Calculations on Al4N2PAs (P-42m, No. 111) with DFT (r2SCAN) yield a volume per atom of 15.2 A^3/atom.